At the r2SCAN level, the Th5GeS4(103) surface (space group Immm) shows a surface energy of 1.10 J/m2.
According to r2SCAN, TiCo4Ga3 (space group I4/mmm) has a largest atomic moment of 0.96 μB, a magnetisation of 0.00 T, a size of the spin polarisation at Fermi level of 0.00 % and a lead of parallel spins over the best other order of -40 meV per magnetic atom.